## BeCr2S4 (Pnma)
HSE06 hybrid DFT results
calculated band gap: 1.5 eV

## InGeTe3 (P-31m)
HSE06 hybrid DFT results
calculated band gap: 1.1 eV

## KNi2Te3 (P-3m1)
GGA-PBE results
calculated band gap: 0.1 eV

## LaZnPO (P4/nmm)
r2SCAN+rVV10 results
calculated band gap: 0.9 eV
measured: band gap 1.5 eV (approximate)

## Pb2ZnTiO5 (P4mm)
HSE06 hybrid DFT results
calculated band gap: 1.9 eV